{"formula": "monoclinic YAgSnTe3", "sg": "P21/m, no. 11", "case": "(010) surface, 8.5 Å thick layer", "xc": "DFT-PBEsol", "surface energy γ [J/m^2]": 0.44}
{"formula": "CeCo2Ge2", "sg": "I4/mmm", "case": "(100) surface, 4.0 Å film", "xc": "DFT (r2SCAN)", "remark": "doubtful: it includes the strain energy of another functional's geometry", "surface energy γ [J/m^2]": 1.41}